{"compound": "GaGe2AsTe6", "space_group": "R3", "method": "r²SCAN+rVV10", "density [g/cm³]": 5.92, "energy above competing phases [meV/atom]": 33, "cohesive energy [eV/atom]": 3.02}
{"compound": "Mg3Ti4N7", "space_group": "C2/m", "method": "r²SCAN", "density [g/cm³]": 4.45, "energy above competing phases [meV/atom]": -2, "cohesive energy [eV/atom]": 5.72, "states at Fermi level [per eV per atom]": 0.16}
{"compound": "Ni3P (trinickel phosphide)", "space_group": "P-3c1", "method": "r²SCAN", "density [g/cm³]": 8.09, "energy above competing phases [meV/atom]": 9, "cohesive energy [eV/atom]": 4.76, "states at Fermi level [per eV per atom]": 0.42, "observed": "Ni3P (I-4): density = 7.66 g/cm³ (X-ray)"}
{"compound": "TlScSe2", "space_group": "P6_3/mmc", "method": "r²SCAN+rVV10", "density [g/cm³]": 6.61, "energy above competing phases [meV/atom]": -46, "cohesive energy [eV/atom]": 4.45}
{"compound": "TlV3O9", "space_group": "Cc", "method": "r²SCAN+rVV10", "density [g/cm³]": 3.82, "energy above competing phases [meV/atom]": 34, "cohesive energy [eV/atom]": 5.43}
{"compound": "SrCa2LaIr", "space_group": "Cmcm", "method": "r²SCAN", "density [g/cm³]": 4.19, "energy above competing phases [meV/atom]": -2, "cohesive energy [eV/atom]": 3.76, "states at Fermi level [per eV per atom]": 0.77}
{"compound": "CsK3O", "space_group": "Pnma", "method": "r²SCAN", "density [g/cm³]": 1.73, "energy above competing phases [meV/atom]": 36, "cohesive energy [eV/atom]": 1.88, "states at Fermi level [per eV per atom]": 0.35}
{"compound": "CoGaAs", "space_group": "F-43m", "method": "r²SCAN", "density [g/cm³]": 7.66, "energy above competing phases [meV/atom]": 180, "cohesive energy [eV/atom]": 3.60, "states at Fermi level [per eV per atom]": 0.48}
{"compound": "Ba2Pt2PbGe", "space_group": "P2_1", "method": "r²SCAN", "density [g/cm³]": 9.00, "energy above competing phases [meV/atom]": 2, "cohesive energy [eV/atom]": 4.59, "states at Fermi level [per eV per atom]": 0.208}
{"compound": "HfW24O50", "space_group": "P1", "method": "r²SCAN+U", "density [g/cm³]": 10.79}
{"compound": "MgPt", "space_group": "Pm-3m", "system": "spin polarization neglected", "method": "r²SCAN+rVV10", "density [g/cm³]": 11.94, "cohesive energy [eV/atom]": 4.82, "states at Fermi level [per eV per atom]": 0.456}
{"compound": "Ni2Be5", "space_group": "P6/mmm", "method": "r²SCAN", "density [g/cm³]": 4.58, "cohesive energy [eV/atom]": 4.24, "states at Fermi level [per eV per atom]": 0.426}
{"compound": "NaTaSi2N4", "space_group": "P6_3/mmc", "method": "r²SCAN", "density [g/cm³]": 6.25, "energy above competing phases [meV/atom]": 223, "cohesive energy [eV/atom]": 5.72, "states at Fermi level [per eV per atom]": 0.07}
{"compound": "Tl2SnSb3O12", "space_group": "P312", "method": "r²SCAN+rVV10", "density [g/cm³]": 7.58, "energy above competing phases [meV/atom]": 44, "cohesive energy [eV/atom]": 4.26, "states at Fermi level [per eV per atom]": 0.14}
{"compound": "CsRbZnTiO4", "space_group": "I-4", "method": "r²SCAN", "density [g/cm³]": 4.57, "cohesive energy [eV/atom]": 4.74}
{"compound": "Ruddlesden-Popper Ba2SnO4", "space_group": "I4/mmm", "method": "r²SCAN", "density [g/cm³]": 6.60, "energy above competing phases [meV/atom]": -30, "cohesive energy [eV/atom]": 5.28, "observed": "Ba2SnO4 (I4/mmm): density = 6.4 g/cm³ (nanostructure, experimental, nanocrystalline powder, hydrostatic in toluene)"}
{"compound": "NiPd3O6", "space_group": "Pbam", "method": "r²SCAN+U", "density [g/cm³]": 7.23, "energy above competing phases [meV/atom]": -24}
{"compound": "Ti4ReN2", "space_group": "I4/mmm", "method": "r²SCAN", "density [g/cm³]": 7.81, "energy above competing phases [meV/atom]": 1, "cohesive energy [eV/atom]": 6.43, "states at Fermi level [per eV per atom]": 0.38}
{"compound": "NiGe", "space_group": "P63/mmc", "method": "r²SCAN", "density [g/cm³]": 7.93, "energy above competing phases [meV/atom]": 28, "cohesive energy [eV/atom]": 4.50, "states at Fermi level [per eV per atom]": 0.44}
{"compound": "Ba2CuGa3", "space_group": "P-6m2", "method": "r²SCAN+rVV10", "density [g/cm³]": 5.54, "energy above competing phases [meV/atom]": 59, "cohesive energy [eV/atom]": 3.35, "states at Fermi level [per eV per atom]": 0.51}
{"compound": "HgBe4I10", "space_group": "P1", "method": "r²SCAN", "density [g/cm³]": 3.19, "energy above competing phases [meV/atom]": 19, "cohesive energy [eV/atom]": 2.47}
{"compound": "Ge3SiS8", "space_group": "Cc", "method": "optB86b-vdW", "density [g/cm³]": 2.87, "energy above competing phases [meV/atom]": 20}
{"compound": "BeGe2Si3As2", "space_group": "P-4m2", "method": "r²SCAN", "density [g/cm³]": 4.00, "energy above competing phases [meV/atom]": 23, "cohesive energy [eV/atom]": 4.04}
{"compound": "La2YAlTe6", "space_group": "Cmc21", "method": "r²SCAN+rVV10", "density [g/cm³]": 5.53, "energy above competing phases [meV/atom]": 40, "cohesive energy [eV/atom]": 4.59}
{"compound": "CsVO2", "space_group": "I-42d", "method": "r²SCAN+U", "density [g/cm³]": 4.74, "energy above competing phases [meV/atom]": 111}
{"compound": "TiMnCo4Zn2", "space_group": "P4/mmm", "method": "GGA-PBEsol", "density [g/cm³]": 8.59, "states at Fermi level [per eV per atom]": 0.66}
{"compound": "RbAuAl2Te4", "space_group": "P-1", "method": "r²SCAN", "density [g/cm³]": 4.33, "energy above competing phases [meV/atom]": 65, "cohesive energy [eV/atom]": 3.18}
{"compound": "CrTaO4 (chromium tantalate)", "space_group": "Cmmm", "method": "r²SCAN+U", "density [g/cm³]": 7.57, "energy above competing phases [meV/atom]": 24}
{"compound": "Ca3YO4", "space_group": "R-3m", "method": "r²SCAN", "density [g/cm³]": 4.12, "energy above competing phases [meV/atom]": 58, "cohesive energy [eV/atom]": 5.88, "states at Fermi level [per eV per atom]": 0.12}
{"compound": "ordered Ga0.125Al0.875Sb", "space_group": "F-43m", "method": "r²SCAN+rVV10", "density [g/cm³]": 4.40, "energy above competing phases [meV/atom]": 1, "cohesive energy [eV/atom]": 3.46}
{"compound": "Li2BC11", "space_group": "Pmm2", "method": "r²SCAN", "density [g/cm³]": 2.12, "energy above competing phases [meV/atom]": 13, "cohesive energy [eV/atom]": 6.75, "states at Fermi level [per eV per atom]": 0.12}
{"compound": "KAg3Sn4Ge3Si3As12", "space_group": "P1", "method": "r²SCAN+rVV10", "density [g/cm³]": 5.41, "energy above competing phases [meV/atom]": 30, "cohesive energy [eV/atom]": 3.48}